First-principles data

We ran DD-RSH-CAM on ordered Hf₀.₂₅Zr₀.₇₅O₂ [I4̄2m, no. 121] (biaxially strained by +0.75% in the (100) plane) and found that its theoretical Eg is 6.75 eV.

When intermetallic Ta₄FeCu₃ [P4/mmm, no. 123] is calculated with HSE06 hybrid DFT, the ΔHf is 0.30 eV atom⁻¹.